First-principles data

HSE06 predicts that Zr-site Os (Os_Zr) in monoclinic ZrO₂ (space group P2₁/c) (charge 0, spin 1, about C1 symmetry, nucleus: Zr with 7 O at 2.06 to 2.33 Å, 3.36 Å from the atom with the most spin) (remark: hardly checked against measurements for such a metal; the isotropic part is numerically unsure by about 3 MHz; the isotropic part lacks core polarization) has an isotropic component of the ⁹¹Zr hyperfine tensor of -8.57 MHz.